crystal, space group, case, method, average DOS within approximately ±0.2 eV of the Fermi level [states/eV per atom]
SnGaAu2La(100) slab, "P4/nmm, no. 129", d_slab = 4.5 Å, optB88-vdW, 0.705
CuZr8, "I4/mmm, no. 139", -, r2SCAN, 1.231